DFT results

RaCo$_2$P$_2$ (I4/mmm) by r2SCAN meta-GGA => DOS(E$_F$) (with SOC) 0.47 per eV per atom
Sc$_2$MgSn$_3$ (C2/c) by r2SCAN meta-GGA => DOS(E$_F$) (with SOC) 0.44 per eV per atom
V$_2$AuC (P6$_3$/mmc) by r2SCAN meta-GGA => DOS(E$_F$) (with SOC) 0.51 per eV per atom
Ba$_2$Pt$_4$Zn$_3$Ge (P$\bar{4}$m2) by r2SCAN meta-GGA => DOS(E$_F$) (with SOC) 0.54 per eV per atom